Calculated properties

DFT (r2SCAN) run on ordered MgS₀.₆Se₀.₂Te₀.₂ (space group Imm2, no. 44) finished: volume = 25.3 Å3/atom
DFT-PBEsol run on IrPtCu6 (space group P4/mmm) finished: volume = 12.2 Å3/atom